First-principles data

Within r2SCAN molecular dynamics, the recoil ejection of F from the surface of (111) face of silicon with every top atom singly terminated by hydrogen and a subsequent HF loading of 0.9 nm⁻² (6.616 eV F recoil perpendicular to and away from the surface, outermost site, 1 F–Si surface bond, cell area 1.15 nm², 0 K, one run) is found to have a peak restoring force on F of 3.88 eV/Å, a displacement of F along the outward surface normal at the maximum restoring force of 0.45 Å, a polar emission angle as the F comes clear of the surface of 0 deg, an in-plane kinetic energy of F on leaving the surface of 0.00 eV, a slab kinetic energy as the F atom clears the surface of 0.21 eV and a maximum substrate atom displacement at the moment of F escape of 0.52 Å.